Computed values

Si(111) with every top Si atom bearing a single H, etch step (*Si)3SiH + HBr(g) → (*Si)3SiBr + H2(g) (HBr replacing H), simulation cell with a 1.15 nm² cross-section parallel to the surface by ωB97M-V//r²SCAN+rVV10 (remark: r2SCAN+rVV10 missed its lab check on barriers) → ΔE‡ relative to the adsorbed state 1.40 eV, ΔE_TS (relative to the separated reactants) 1.28 eV, reverse reaction barrier with the products still adsorbed 2.25 eV, overall activation energy with desorption included, taken as the largest climb from any state to a later one 1.40 eV
amorphous SiO2 with 4.1 OH per nm², reaction O-H* + MoCp2H2 → O-MoH(C5H5)2* + H2 (MoCp2H2 = bis(cyclopentadienyl)dihydridomolybdenum), 1.45 nm² cell by ωB97M-V//r²SCAN+rVV10 (remark: r2SCAN+rVV10 missed its lab check on barriers; a higher saddle may lie on the way; one patch of a glass that a learned potential made; the adsorbed and transition states count from slightly different forms of the surface; the reference surface relaxed to a lower form; the slab has a lower form; the surface rearranged as it relaxed) → ΔE‡ (from the adsorbed state) 1.51 eV